Simulation summary

monoclinic tin niobate (SnNb2O6) (C2/c), element: Sn; r2SCAN, harmonic; RMS displacement of Sn along one axis at 298 K (r2SCAN) 0.098 angstrom